PET-OMat-S (machine-learned potential) run on RuLaC2 (space group Amm2, #38) finished: Hill shear modulus = 35.43 GPa, Hill Young's modulus E_H = 97.73 GPa, isotropic Poisson ratio (VRH) = 0.379, speed of sound (longitudinal, polycrystalline) = 5.041 km/s, polycrystalline transverse sound velocity = 2.223 km/s, Debye temperature from elastic constants = 301.0 K
HISS run on GaAl4As5 (space group Cm) finished: computed band gap = 2.3 eV
MACE-MPA-0 (machine-learned potential) run on PbTa2 (space group I4/mmm, #139) finished: frequency of the lowest Γ-point optical mode (negative values denote imaginary frequencies) = 101.5 cm⁻¹
LDA run on WAlN3 (space group Ama2, #40) (remark: doubtful: it includes the strain energy of another functional's geometry) finished: formation energy from the elements = -0.8 eV atom⁻¹
HSE06 run on CoNiTa (space group P63/mmc, #194) finished: bulk modulus K = 248 GPa
evGW@r²SCAN run on Cu2CdSiS4 (space group Pmn21) (remark: doubtful: the differences between the cells may be largely numerical noise or rounding) finished: computed direct band gap = 2.114 eV; vs experimental value: band gap 2.45 eV (orthorhombic)
r²SCAN+rVV10 run on Mo2S2SeTe (space group P3m1, #156) finished: frequency of the lowest Γ-point optical mode (negative values denote imaginary frequencies) = 24.36 cm⁻¹
r2SCAN run on RhTa3Hf2 (space group R-3m, #166) finished: density of states within about 0.2 eV of the Fermi energy = 0.390 states/eV per atom, unscreened plasma energy averaged over polarisation directions = 3.294 eV, ω_p (basal plane) = 2.982 eV, ħω_p,c = 3.843 eV, orientationally averaged ρλ figure of merit = 22.33 10⁻¹⁶ Ω m², resistivity–mean free path product in the basal plane = 27.25 10⁻¹⁶ Ω m²
PBEsol run on LaZnPO (space group P4/nmm) (remark: without LO-TO splitting) finished: highest phonon wavenumber at q = 0 (without LO–TO splitting) = 449 cm⁻¹
PET-OMat-S (machine-learned potential) run on CdPb4Se5 (space group I4/m, #87) finished: V/N = 29 Å3/atom
WC run on CrV (space group Pm-3m, #221), at the lattice parameters of VMo finished: net magnetic moment μ = 0.1 Bohr magnetons per atom
HSE06 run on ZnHgCd2Se4 (space group Cm, #8), +1.6% (001) biaxial strain finished: frequency of the lowest Γ-point optical mode (negative values denote imaginary frequencies) = 31.16 cm⁻¹
LDA run on TaTiSi2 (space group Pmn21) (remark: doubtful: it includes the strain energy of another functional's geometry) finished: formation energy from the elements = -0.7 eV atom⁻¹
PBEsol run on RuZrLiP (space group F-43m, #216) (remark: doubtful) finished: conduction-band effective mass = 0.43 m0
HSE06 run on RhTlRb2F6 (space group Fm-3m, #225) finished: computed band gap = 4.4 eV
vdW-DF3-opt2 run on Hf2Mo (space group Cmcm), on the lattice of Ta2Mo finished: density of states within about 0.2 eV of the Fermi energy = 1.149 states/eV per atom